Simulation summary

Q: What does transition-state theory on rev-vdW-DF2//r2SCAN+rVV10 give for the reaction [CH3O3S]* + Mo(CO)6 → [CH3O3S]Mo(CO)5* + CO at a full inhibitor layer of methanesulfonic acid (bound by MeSO3H + OH* → CH3SO3* + H2O; 3.4 per nm²), less one molecule per cell, on amorphous SiO2 with 4.1 OH per nm² (1.45 nm² cell, gas at 10 Pa) (remark: not checked against measurements; one patch of a glass that a learned potential made; the slab has a lower form; with estimated vibrations)?
A: The log10 of the forward rate constant from the adsorbed state (s⁻¹) at 250 °C is -2.6.